optB88-vdW on rev-vdW-DF2 geometries run on clean θ-TaN(0001) (Ta-terminated), ordered monolayer of the amine C12H27N (R-NH2 → RNH2*, R = dodecyl), 3.84 molecules/nm², 2 per cell (remark: this kind of calculation missed its lab check; such changes were mostly too negative; noisy by about 0.05 eV) finished: work function difference (coated minus uncoated) = -2.55 eV
BEEF-vdW on rev-vdW-DF2 geometries run on clean (110) facet of RuAl, ordered monolayer of the thiol C6HF5S (R-SH → RS* + ½ H2, R = pentafluorophenyl), 2.66 molecules/nm², 1 per cell (remark: this kind of calculation missed its lab check; r2SCAN+rVV10's magnetism here may be an artefact; such changes were mostly too negative; a packing with broken molecules is lower, so the layer may not last) finished: work function difference (coated minus uncoated) = 0.34 eV
rev-vdW-DF2 run on clean hexagonal La2O3(0001) slab, ordered monolayer of the thiol C8H18S (R-SH → RS* + H*, R = octyl, H* on a surface anion), 4.99 molecules/nm², 2 per cell (remark: this kind of calculation missed its lab check; such changes were mostly too negative; includes a rearrangement of the surface) finished: change in work function after coating, taken as the vacuum-level step with band bending neglected = -0.26 eV
optB88-vdW on rev-vdW-DF2 geometries run on clean (10-10) facet of AlN, ordered monolayer of the sulfonic acid C12H26O3S (R-SO3H → RSO3* + H*, R = dodecyl, H* on a surface anion), 2.59 molecules/nm², 2 per cell (remark: this kind of calculation missed its lab check; such changes were mostly too negative) finished: change in work function after coating, taken as the vacuum-level step with band bending neglected = -0.31 eV
BEEF-vdW on rev-vdW-DF2 geometries run on adsorbate-free Ir(111) surface, ordered monolayer of the thiol C11H22S (R-SH → RS* + ½ H2, R = undec-10-enyl), 5.24 molecules/nm², 1 per cell (remark: this kind of calculation missed its lab check; such changes were mostly too negative) finished: work function difference (coated minus uncoated) = -1.76 eV
r2SCAN+rVV10 on rev-vdW-DF2 geometries run on OH-saturated 4H-SiC(0001), each outermost Si carrying one OH, ordered monolayer of the silanetriol C11H24O3Si (O-H* + R-Si(OH)3 → O-Si(OH)2R* + H2O, R = undec-10-enyl), 4.07 molecules/nm², 1 per cell (remark: this kind of calculation missed its lab check; on the hexagonally stacked one of this polytype's two terraces; such changes were mostly too negative; the silanes aren't cross-linked; the uncoated slab has two close forms, which differ in work function) finished: change in work function after coating, taken as the vacuum-level step with band bending neglected = 1.28 eV
rev-vdW-DF2 run on adsorbate-free Al(111) surface, ordered monolayer of the carboxylic acid C12H24O2 (R-COOH → RCOO* + ½ H2, R = undecyl), 4.15 molecules/nm², 2 per cell (remark: this kind of calculation missed its lab check; such changes were mostly too negative; a thicker slab binds a little more weakly) finished: work function difference (coated minus uncoated) = -1.45 eV
rev-vdW-DF2 run on bare rutile SnO2(110), ordered monolayer of the sulfonic acid C6H6O3S (R-SO3H → RSO3* + H*, R = phenyl, H* on a surface anion), 3.11 molecules/nm², 2 per cell (remark: this kind of calculation missed its lab check; sensitive to the slab's thickness; such changes were mostly too negative) finished: change in work function after coating, taken as the vacuum-level step with band bending neglected = -1.60 eV